Calculated properties

We ran ωB97M-V//ωB97X-D3(BJ) on a ligand-transfer intermediate in the gas-phase reaction Ti(CH3)Cl3 + Zn(C2H5)2 → Ti(C2H5)Cl3 + Zn(C2H5)(CH3) (singlet, whose only reacting bonds are the old Ti-C and the new Ti-C, off the path) (remark: not checked against measurements) and found that its enthalpy at 298 K with respect to the infinitely separated reactants is -50.8 kJ/mol.

When the wet-etch step in which HF in water breaks the Mo-O bond of the MoO3 cluster model MoO2(OH)-OMoO2OH (no further explicit waters, etchant at 1 mol/L, a path on which the metal first binds the new group) is calculated with PBE0-D3(BJ)/SMD//B3LYP-D4 (remark: this method missed its lab check; includes the metal's uptake of water; the metal may hold too few waters; forms with a further bridge, which can be much lower, were left out), the free energy of the pre-reaction complex with respect to the isolated reactants at 25 °C is 8.4 kJ/mol, the first transition-state free energy with respect to infinitely separated reactants (molybdenum–fluorine bond formation and hydrogen transfer, 25 °C) is 40.9 kJ/mol, the free energy at 25 °C of the intermediate with the bond unbroken and a new non-aqua ligand on the metal centre, relative to the isolated reactants is -13.2 kJ/mol, the Gibbs energy at 25 °C of the second transition state, where the molybdenum–oxygen bond breaks, referenced to infinitely separated reactants is 18.0 kJ/mol and the product-complex free energy at 25 °C, referenced to the free reactants is 10.5 kJ/mol.

When an O atom (bonded to 2 In and 2 Zn; 3.07 Å from the defect) at an O vacancy holding one H (charge +1; as H on metal; the missing O was bonded to 3 In and 1 Zn; nearest metals In at 2.0 Å, Zn at 2.0 Å, In at 2.3 Å, In at 2.4 Å and Ga at 3.2 Å) in amorphous In-Ga-Zn-O (In:Ga:Zn = 2:1:1) is calculated with DFT-r2SCAN (remark: not checked against measurements; a learned potential made the glass; without the cell's charged background, about 0.2 eV higher per unit of positive charge; with the core hole its sign may differ), the initial-state O 1s binding energy relative to the average for oxygen in the defect-free film is -0.38 eV and the initial-state O 1s core-level binding energy shift relative to the same atom in the defect-free structure is 0.08 eV.

When a Si vacancy near the interface between SiO2 and relaxed Si0.25Ge0.75(001) (1.0 Å into the Si0.25Ge0.75 from interface 1, at a site bonded to 1 Ge + 1 O + 2 Si, Fermi level at the VBM of Si0.25Ge0.75, against Si) is calculated with DFT-HSE06 (remark: one site in one model; the defect moves or rebonds away from this site; its rebonding leaves an atom further out short of a bond; not converged with the cell's size; not checked against measurements), the formation energy of the defect with charge q = -3 is 5.20 eV.